First-principles data

1. Pb₃O₂(OH)Cl (space group No. 26): r2SCAN+rVV10 hole density-of-states effective mass 4.4 m_e, effective density of states in the valence band at 300 K 2.3e+20 cm^-3, energy offset between the first and second valence bands 0.00 eV
2. BiCdBr (space group Cm): r2SCAN+rVV10 hole density-of-states effective mass 1.5 m_e, effective density of states in the valence band at 300 K 4.8e+19 cm^-3, energy offset between the first and second valence bands 0.49 eV
3. ErBiCl₆ (space group No. 5): r2SCAN+rVV10 hole density-of-states effective mass 6.7 m_e, effective density of states in the valence band at 300 K 4.3e+20 cm^-3, energy offset between the first and second valence bands 0.41 eV
4. In₂Sn₂S₅ (space group No. 12): r2SCAN+rVV10 hole density-of-states effective mass 0.37 m_e, effective density of states in the valence band at 300 K 5.6e+18 cm^-3, energy offset between the first and second valence bands 1.40 eV
5. PbSnIBr3 (space group Cmcm): r2SCAN+rVV10 hole density-of-states effective mass 3.0 m_e, effective density of states in the valence band at 300 K 1.3e+20 cm^-3, energy offset between the first and second valence bands 0.06 eV
6. NaCl5 (space group Cm): r2SCAN+rVV10 hole density-of-states effective mass 2.5 m_e, effective density of states in the valence band at 300 K 9.9e+19 cm^-3, energy offset between the first and second valence bands 0.14 eV
7. La₂NI₂F (space group No. 72): r2SCAN+rVV10 hole density-of-states effective mass 1.7 m_e, effective density of states in the valence band at 300 K 5.5e+19 cm^-3, energy offset between the first and second valence bands 0.00 eV
8. GdSbI6 (space group C2): r2SCAN+rVV10 hole density-of-states effective mass 2.6 m_e, effective density of states in the valence band at 300 K 1e+20 cm^-3, spacing between the uppermost valence band and the next one of like spin 0.31 eV, separation of the valence-band edges of the two spin channels 0.02 eV
9. KTaOI₄ (space group No. 5): r2SCAN+rVV10 hole density-of-states effective mass 2.6 m_e, effective density of states in the valence band at 300 K 1e+20 cm^-3, energy offset between the first and second valence bands 0.16 eV
10. C₄H₁₀N₄Na₂O₇ (space group No. 2): r2SCAN+rVV10 hole density-of-states effective mass 14 m_e, effective density of states in the valence band at 300 K 1.3e+21 cm^-3, energy offset between the first and second valence bands 0.03 eV
11. C₁₀H₂₀CaN₂O₈S₂ (space group No. 2): r2SCAN+rVV10 hole density-of-states effective mass 13 m_e, effective density of states in the valence band at 300 K 1.2e+21 cm^-3, energy offset between the first and second valence bands 0.09 eV
12. NaI·2H₂O (space group No. 2): r2SCAN+rVV10 hole density-of-states effective mass 14 m_e, effective density of states in the valence band at 300 K 1.3e+21 cm^-3, energy offset between the first and second valence bands 0.08 eV
13. MnN₂Cl₂ (space group No. 12): r2SCAN+rVV10 hole density-of-states effective mass 9.7 m_e, effective density of states in the valence band at 300 K 7.5e+20 cm^-3, spacing between the uppermost valence band and the next one of like spin 0.00 eV
14. MgV₃I₈ (space group No. 12): r2SCAN+U+rVV10 hole density-of-states effective mass 6.3 m_e, effective density of states in the valence band at 300 K 4e+20 cm^-3, spacing between the uppermost valence band and the next one of like spin 0.04 eV
15. C22H16Cd3N30S6 (space group P-1): r2SCAN+rVV10 hole density-of-states effective mass 7.7 m_e, effective density of states in the valence band at 300 K 5.3e+20 cm^-3, energy offset between the first and second valence bands 0.04 eV
16. TlTaOCl₄ (space group No. 5): r2SCAN+rVV10 hole density-of-states effective mass 1.0 m_e, effective density of states in the valence band at 300 K 2.5e+19 cm^-3, energy offset between the first and second valence bands 0.72 eV